BiTeCl (P63mc, No. 186), ultrathin sheet, 2 layers
functional: GGA-PBEsol
hole mass (harmonic mean over directions): 1.423 m_e

CaF2-type CoSi2, cadmium replacing silicon (Cd(Si)), 25% Cd
functional: PBEsol+DMFT
largest lasting moment of a d shell in the paramagnet: 0.087 μB
largest instantaneous moment of a d shell: 1.303 μB